Computed values

LAK predicts that Bi2S2BrCl (Pmn21) (remark: doubtful: it includes the strain energy of another functional's geometry) has a mixing enthalpy with respect to Pnma BiSBr and Pnma BiSCl of 2.584 meV per atom.